Calculated properties

[DFT (r2SCAN)] Nb₂MoIr₃Co₆ (Pmmm), (001) plane strained biaxially by +2.4%: average DOS within approximately ±0.4 eV of the Fermi level = 0.683 states/eV per atom, degree of spin polarisation around E_F = -29.21 %, largest atomic spin magnetic moment = 1.354 μ_B
[optB88-vdW] Ta₃ReS₆Se₂ (Imm2), (010) plane strained biaxially by -3%: average DOS within approximately ±0.4 eV of the Fermi level = 0.360 states/eV per atom
[DFT (r2SCAN)] W₂NiPt (P4/mmm): average DOS within approximately ±0.4 eV of the Fermi level = 0.799 states/eV per atom, energy relative to the Pmmm ordering = 2.690 meV per atom
[r2SCAN+rVV10+SOC] ordered ZrTaTe₀.₂₅Se₀.₇₅ (I4mm): average DOS within approximately ±0.4 eV of the Fermi level = 0.577 states/eV per atom
[hybrid DFT (HSE06)] Ag₄S₃ (I4₁/amd): average DOS within approximately ±0.4 eV of the Fermi level = 0.329 states/eV per atom
[rev-vdW-DF2] TiPt₃S₄Se₄ (P3m1), under 1 GPa: average DOS within approximately ±0.4 eV of the Fermi level = 0.332 states/eV per atom
[SOGGA11] HfSc₃Ru₆Ni₂ (R3m): average DOS within approximately ±0.4 eV of the Fermi level = 0.944 states/eV per atom
[DFT (r2SCAN)] Ni₆Cu₅Al (Immm), uniaxial strain ∥ [010]: +1%: average DOS within approximately ±0.4 eV of the Fermi level = 1.003 states/eV per atom, elastic strain energy = 0.222 meV per atom, uniaxial stress σ (positive in tension) = 0.691 GPa
[DFT (PBEsol)] TiNbNi2Cu (Ama2): average DOS within approximately ±0.4 eV of the Fermi level = 0.866 states/eV per atom
[DFT (r2SCAN)] Zr3Ti2Si3 (Cmcm), +0.5% biaxial strain in the (100) plane: average DOS within approximately ±0.4 eV of the Fermi level = 0.804 states/eV per atom
[rev-vdW-DF2] NbW₂MoS₈ (P3m1), +2.4% axial strain along [11̄00] at fixed cross-section: average DOS within approximately ±0.4 eV of the Fermi level = 0.202 states/eV per atom
[DFT (r2SCAN)] LaPdPtGe₂ (F222), F222 ordering: average DOS within approximately ±0.4 eV of the Fermi level = 0.573 states/eV per atom
[DFT (r2SCAN)] Ag₂Sb₂MnSe₆ (C2), C2 ordering, 67% unlike pairs: average DOS within approximately ±0.4 eV of the Fermi level = 0.380 states/eV per atom, degree of spin polarisation around E_F = 38.55 %, largest atomic spin magnetic moment = 4.253 μ_B, energy relative to the C2/m ordering = 4.844 meV per atom
[DFT (r2SCAN)] Pt₂NiZn (I4/mmm), (110)-layered antiferromagnetic order (remark: doubtful: the average over energy may be far from the value at the Fermi level itself, and can even change the other way): average DOS within approximately ±0.4 eV of the Fermi level = 0.620 states/eV per atom
[DFT (PBEsol)] Pt₂PdFe₉ (P4/mmm), uniaxial strain ∥ [001]: -1.5%: average DOS within approximately ±0.4 eV of the Fermi level = 1.181 states/eV per atom, degree of spin polarisation around E_F = -38.19 %, largest atomic spin magnetic moment = 2.652 μ_B
[DFT (r2SCAN)] Ti₅Co₂ (C2/c), under 10 GPa (remark: doubtful: the cell's symmetry or starting geometry may have kept it from a lower structure): average DOS within approximately ±0.4 eV of the Fermi level = 0.919 states/eV per atom
[mBEEF] Ta2VPd12 (I4/m): average DOS within approximately ±0.4 eV of the Fermi level = 0.812 states/eV per atom
[mBEEF] TiVWCo9 (R3m), -3.6% biaxial strain in the (11-20) plane: average DOS within approximately ±0.4 eV of the Fermi level = 0.792 states/eV per atom
[DFT (PBEsol)] Ir₇Ni₅ (Pmm2): average DOS within approximately ±0.4 eV of the Fermi level = 1.414 states/eV per atom
[DFT (LDA)] CaCrNiAs₂ (I4̄m2), magnetic moments in a 120° spiral: average DOS within approximately ±0.4 eV of the Fermi level = 0.727 states/eV per atom, largest atomic spin magnetic moment = 0.032 μ_B
[DFT (r2SCAN)] InCrO2 (C2/m): average DOS within approximately ±0.4 eV of the Fermi level = 0.052 states/eV per atom, largest atomic spin magnetic moment = 2.808 μ_B
[TPSS] Al3SbAs2 (P-3m1), P3m1 order with 17% unlike pairs: average DOS within approximately ±0.4 eV of the Fermi level = 0.314 states/eV per atom
[DFT (r2SCAN)] NbGe2 (Pnma): average DOS within approximately ±0.4 eV of the Fermi level = 0.518 states/eV per atom, G_Hill = 90.03 GPa, Young's modulus (Voigt–Reuss–Hill average) = 223.3 GPa, VRH Poisson's ratio = 0.240, polycrystalline longitudinal sound velocity = 5.833 km s⁻¹, transverse acoustic velocity v_T in polycrystalline form = 3.410 km s⁻¹
[DFT (PBEsol)] W₇Co₆ (R3̄m), ε_biax = +2.4% in the (101̄0) plane, all other strains zero: average DOS within approximately ±0.4 eV of the Fermi level = 0.964 states/eV per atom, elastic strain energy = 31.39 meV per atom, average of the two in-plane principal stresses (tension taken as positive) = 15.38 GPa